Calculated properties

LDA run on HfSTe, sheet, two layers, parallel, Te over S (remark: doubtful) finished: work function Φ = 5.19 eV
PBE run on Se2Ta, atomically thin sheet, two layers, parallel, Se over Se finished: work function Φ = 5.41 eV
rev-vdW-DF2 run on S2Ta, atomically thin sheet, two layers, turned 180°, S over a hollow finished: work function Φ = 6.14 eV
PBE+D3(BJ) run on SeTeZr, atomically thin sheet, two layers, parallel, Se over Te (remark: doubtful) finished: work function Φ = 4.91 eV
LDA run on SrPbPI, sheet, two layers, parallel, Pb over Sr (remark: doubtful) finished: work function Φ = 6.14 eV
r2SCAN run on NbSe2, atomically thin sheet, two layers, turned 180°, Se over a hollow finished: work function Φ = 5.72 eV
r²SCAN+D3(BJ) run on SnTe2, atomically thin sheet, two layers, turned 180°, Te over Sn (remark: doubtful) finished: work function Φ = 5.13 eV
PBEsol run on Bi2GeSeTe3, atomically thin sheet, two layers, turned 180°, Se over Bi (remark: doubtful) finished: work function Φ = 3.93 eV
LDA run on STaTe, atomically thin sheet, two layers, parallel, S over S (remark: doubtful) finished: work function Φ = 4.35 eV
optB88-vdW run on MoSTe, atomically thin sheet, two layers, parallel, S over a hollow (remark: doubtful) finished: work function Φ = 3.65 eV
optB88-vdW run on GeSc2Se2Te2, atomically thin sheet, two layers, turned 180°, Se over Se (remark: doubtful) finished: work function Φ = 5.51 eV
LDA run on NbS2, atomically thin sheet finished: work function Φ = 6.30 eV
LDA run on CoCl2, sheet finished: work function Φ = 6.24 eV
PBE+D3(BJ) run on BiBrInP, atomically thin sheet, two layers, parallel, Bi over Br (remark: doubtful) finished: work function Φ = 4.93 eV
LDA run on GeSb2Se4, atomically thin sheet, two layers, parallel, Se over a deeper Se (remark: doubtful) finished: work function Φ = 5.74 eV
PBE+D3(BJ) run on PbTl2GeTe2, sheet (remark: doubtful) finished: work function Φ = 5.23 eV
PBEsol run on C, sheet, two layers, parallel, C over C finished: work function Φ = 4.35 eV
PBE+D3(BJ) run on Al2GeI2, sheet, two layers, turned 180°, I over I finished: work function Φ = 4.49 eV
PBE run on Te2Zr, atomically thin sheet, two layers, turned 180°, Te over Te finished: work function Φ = 4.77 eV
r2SCAN run on PtTe, atomically thin sheet, two layers, turned 180°, Te over Te finished: work function Φ = 4.71 eV
rev-vdW-DF2 run on GeSb2Te4, atomically thin sheet, two layers, parallel, Te over Sb (remark: doubtful) finished: work function Φ = 4.36 eV
LDA run on Ge2S5SbSc, atomically thin sheet, two layers, turned 180°, S over a deeper S (remark: doubtful) finished: work function Φ = 6.50 eV
PBE+D3(BJ) run on SeSnTe, atomically thin sheet, two layers, parallel, Te over Se (remark: doubtful) finished: work function Φ = 5.29 eV
LDA run on B2CTe, atomically thin sheet, two layers, parallel, B over Te (remark: doubtful) finished: work function Φ = 3.19 eV
PBE+D2 run on ClZr, atomically thin sheet, two layers, parallel, Cl over Cl finished: work function Φ = 3.89 eV
PBE+D3(BJ) run on TiSe2, sheet finished: work function Φ = 5.30 eV
PBE+D3(BJ) run on BiScSe2Te, atomically thin sheet, two layers, turned 180°, Te over a deeper Se finished: work function Φ = 6.18 eV
LDA run on GeSSe, atomically thin sheet, two layers, turned 180°, S over Ge (remark: doubtful) finished: work function Φ = 5.66 eV
rSCAN run on TiTe2, sheet finished: work function Φ = 4.91 eV
PBE+D3(BJ) run on AsBrCd2, atomically thin sheet, two layers, parallel, Cd over Br (remark: doubtful) finished: work function Φ = 4.52 eV
PBEsol run on IrO2, atomically thin sheet finished: work function Φ = 6.38 eV
PBE+D3(BJ) run on HfSeTe, atomically thin sheet, two layers, parallel, Te over Te (remark: doubtful) finished: work function Φ = 4.83 eV